formula  symmetry  system  experiment  method  remark  result
bismuth(III) bromide  C2/m  biaxial ε<sub>∥</sub> = +1%, (001) plane  -  LDA  -  lowest ω<sub>opt</sub>(Γ) (< 0 if imaginary) 24.56 1/cm
TiTaMoRh  F-43m  -  -  GGA-PBEsol  -  lowest ω<sub>opt</sub>(Γ) (< 0 if imaginary) 173.5 1/cm; electron-phonon coupling constant λ 0.232; electron mean free path (EMFP) at 300 K 15.59 nm
SrMg<sub>2</sub>P<sub>2</sub>O<sub>8</sub>  R-3  -  -  r²SCAN  -  lowest ω<sub>opt</sub>(Γ) (< 0 if imaginary) 84.89 1/cm; average high-frequency dielectric constant 2.734; directionally averaged long-wavelength refractive index 1.653; double refraction (n<sub>e</sub> − n<sub>o</sub>) -0.002
YIr<sub>2</sub>Zn  R3m  lattice parameters set to YCo<sub>2</sub>Zn values  -  GGA-PBEsol  -  lowest ω<sub>opt</sub>(Γ) (< 0 if imaginary) 101.9 1/cm
C<sub>7</sub>Si  R3m  -  -  PET-OMat-S (machine-learned potential)  -  lowest ω<sub>opt</sub>(Γ) (< 0 if imaginary) 225.9 1/cm
InHgF<sub>3</sub>  Pm-3m  -  -  PET-MAD-S 1.6 (machine-learned potential)  -  lowest ω<sub>opt</sub>(Γ) (< 0 if imaginary) -100.2 1/cm
TaRu<sub>5</sub>Si<sub>4</sub>  P4/mmm  external pressure of 8 GPa  -  r²SCAN  -  lowest ω<sub>opt</sub>(Γ) (< 0 if imaginary) 40.87 1/cm
FeSi-type ruthenium monosilicide  -  ε_[110] = +1%, uniaxial  -  SOGGA11  -  lowest ω<sub>opt</sub>(Γ) (< 0 if imaginary) 166.1 1/cm
MgSnN2  P3m1  -  -  LDA  -  lowest ω<sub>opt</sub>(Γ) (< 0 if imaginary) 128.1 1/cm
Ni2Cu2Al  I4/mmm  -  -  GGA-PBEsol  -  lowest ω<sub>opt</sub>(Γ) (< 0 if imaginary) 164.6 1/cm
SrAgLiGe<sub>2</sub>  I-4m2  -  -  r²SCAN  -  lowest ω<sub>opt</sub>(Γ) (< 0 if imaginary) 82.54 1/cm
Fr2MoOBr5  I4mm  on the lattice of Fr2MoOCl5  -  r²SCAN  -  lowest ω<sub>opt</sub>(Γ) (< 0 if imaginary) 18.34 1/cm
C15 NbCr2  Fd-3m  -  -  HSEsol  -  lowest ω<sub>opt</sub>(Γ) (< 0 if imaginary) 206.3 1/cm
H2CdO2  Cm  +3% biaxial strain in the (001) plane, other dimensions held  unstrained H2CdO2 (P-3m1): refractive index 1.7 (at 589 nm, least principal value)  GGA-PBEsol  -  lowest ω<sub>opt</sub>(Γ) (< 0 if imaginary) 70.54 1/cm; average high-frequency dielectric constant 3.599; directionally averaged long-wavelength refractive index 1.897
Pt<sub>4</sub>ZnCuAl<sub>2</sub>  Cmmm  -  -  GGA-PBEsol  -  lowest ω<sub>opt</sub>(Γ) (< 0 if imaginary) 17.22 1/cm
MgHfIrIn  F-43m  -  -  GGA-PBEsol  -  lowest ω<sub>opt</sub>(Γ) (< 0 if imaginary) 125.0 1/cm; double refraction (n<sub>e</sub> − n<sub>o</sub>) 0.000
RbLi2P  R-3m  -  -  PET-MAD-S 1.6 (machine-learned potential)  -  lowest ω<sub>opt</sub>(Γ) (< 0 if imaginary) 56.22 1/cm; average κ<sub>L</sub> at 300 K 2.643 W/m-K; κ<sub>L</sub> perpendicular to c at 300 K 3.579 W/m-K; c-axis lattice thermal conductivity at 300 K 0.771 W/m-K; orientation-averaged phonon thermal conductivity at 300 K for isotopically pure material 2.735 W/m-K
TiTaGe  I4/mmm  -  -  MACE-MPA-0 (machine-learned potential)  -  lowest ω<sub>opt</sub>(Γ) (< 0 if imaginary) 108.5 1/cm
CuTlTe<sub>2</sub>  I-42d  biaxial ε<sub>∥</sub> = -0.5%, (001) plane  -  PET-MAD-S 1.6 (machine-learned potential)  -  lowest ω<sub>opt</sub>(Γ) (< 0 if imaginary) 43.83 1/cm
Rb<sub>5</sub>AgO<sub>2</sub>Te  P4/mmm  -  -  GGA-PBEsol  -  lowest ω<sub>opt</sub>(Γ) (< 0 if imaginary) 44.35 1/cm
ZrTiCu  I4mm  -  -  HSE06  -  lowest ω<sub>opt</sub>(Γ) (< 0 if imaginary) 153.3 1/cm
Pb<sub>4</sub>S<sub>2</sub>SeTe  Cm  -  -  GGA-PBEsol  -  lowest ω<sub>opt</sub>(Γ) (< 0 if imaginary) 27.96 1/cm
TiAg  Pmma  -  -  GGA-PBEsol  -  lowest ω<sub>opt</sub>(Γ) (< 0 if imaginary) 93.39 1/cm
HfZrN<sub>2</sub>O  I4mm  -  -  GGA-PBEsol  -  lowest ω<sub>opt</sub>(Γ) (< 0 if imaginary) 167.6 1/cm; average high-frequency dielectric constant 5.670; directionally averaged long-wavelength refractive index 2.381
Ta<sub>3</sub>VW<sub>2</sub>C<sub>3</sub>  P3m1  -  -  GGA-PBEsol  -  lowest ω<sub>opt</sub>(Γ) (< 0 if imaginary) 60.08 1/cm; e-ph resistivity at 300 K (I ∥ ab) 21.12 μΩ cm; c-axis ρ<sub>e</sub>-ph at 300 K 22.14 μΩ cm; electron-phonon coupling constant λ 0.349; electron mean free path (EMFP) at 300 K 7.097 nm
Cu3AsTe4  I-42m  -1% uniaxial strain along [100]  unstrained Cu3AsTe4 (phase not stated): thermal conductivity 5.9 W/(m K) (300 K)  r²SCAN  metallic, and in good metals electrons carry most of the heat; the lattice part leaves out scattering by electrons, so may be too high  lowest ω<sub>opt</sub>(Γ) (< 0 if imaginary) 56.73 1/cm; average κ<sub>L</sub> at 300 K 6.236 W/m-K; κ<sub>L</sub> perpendicular to c at 300 K 6.637 W/m-K; c-axis lattice thermal conductivity at 300 K 5.434 W/m-K; orientation-averaged phonon thermal conductivity at 300 K for isotopically pure material 6.338 W/m-K
AlB3P2As2  P3m1  -  -  HSEsol  -  lowest ω<sub>opt</sub>(Γ) (< 0 if imaginary) 70.17 1/cm
Sc<sub>3</sub>InN<sub>4</sub>  Pmmm  -  -  PET-OMat-S+D3(BJ) (machine-learned potential)  -  lowest ω<sub>opt</sub>(Γ) (< 0 if imaginary) 133.1 1/cm
MgMnC<sub>2</sub>O<sub>6</sub>  R-3  biaxial ε<sub>∥</sub> = -1.5%, (10-10) plane  -  HSE06  -  lowest ω<sub>opt</sub>(Γ) (< 0 if imaginary) 176.3 1/cm
LiO  P42/mnm  -1.6% uniaxial strain along [100]  -  AM05  -  lowest ω<sub>opt</sub>(Γ) (< 0 if imaginary) 109.1 1/cm
Au6TeSe6  R-3m  -  -  GGA-PBEsol  -  lowest ω<sub>opt</sub>(Γ) (< 0 if imaginary) -38.74 1/cm
Be<sub>2</sub>SSe  I-42d  -  -  PET-OMat-S (machine-learned potential)  -  lowest ω<sub>opt</sub>(Γ) (< 0 if imaginary) 161.1 1/cm; average κ<sub>L</sub> at 300 K 54.39 W/m-K; κ<sub>L</sub> perpendicular to c at 300 K 54.34 W/m-K; c-axis lattice thermal conductivity at 300 K 54.49 W/m-K; orientation-averaged phonon thermal conductivity at 300 K for isotopically pure material 69.12 W/m-K